Computed values

compound & space group & system & method & computed smallest direct gap [eV] & observed \\
\hline
Ge2As2Te5 & P-3m1 & +2.4% biaxial strain in the (0001) plane & DFT-LDA & 0.325 & - \\
CuAu-ordered AlGaN₂ & P4̄m2 & at 12 gigapascals & GW (G0W0 from PBE) & 4.800 & - \\
CO2 & P43212 & - & DFT-LDA & 6.656 & - \\
zinc blende ZnS & - & +2% biaxial strain in (001), no Poisson relaxation & DFT-LDA & 1.908 & unstrained ZnS (β, F-43m): band gap 3.54 eV (300 K) \\
ScIn₂GaO₆ (scandium indium gallium oxide) & P6̄m2 & at 8 gigapascals & GW (G0W0 from PBE) & 3.405 & - \\
MgCdPb₂O₄ (magnesium cadmium lead oxide) & Pm & - & HSE06@PBE & 3.114 & - \\
CdZn2O3 & Cm & +2.25% uniaxial strain along [100] & DFT (PBE) & 0.225 & - \\
Y₂TaNbO₈ (yttrium tantalum niobium oxide) & P2 & - & DFT (PBEsol) & 3.808 & - \\
CaS (calcium sulfide) & Fm3̄m & using the SrS cell parameters & GW (G0W0 from LDA) & 4.474 & unstrained CaS (NaCl structure, Fm-3m): smallest direct gap 5.34 eV (2 K, at X) \\
PbAlS2F & P4/mmm & +2.25% shear strain between [001] and [100] & HSE06@PBE & 1.306 & - \\
CdZnS₂ (cadmium zinc sulfide) & P3m1 & - & DFT-LDA & 1.163 & - \\
rutile HfO2 & P42/mnm & - & WC & 3.844 & HfO2 (phase not stated): smallest direct gap 5.9 eV \\
Ge₄SSe₂Te & Pm & uniaxial ε_[010] = +4.5%, ε_⊥ = 0 & HSE06@PBE & 0.946 & - \\
Y2InGaO6 & P-6m2 & on the lattice of Bi2InGaO6 & HSE06@PBE & 3.318 & - \\
In₂AlN₃ (indium aluminum nitride) & Cmc2₁ & - & DFT (r2SCAN) & 1.391 & - \\
3R-InCuO₂ & - & - & DFT (PBE) & 0.745 & - \\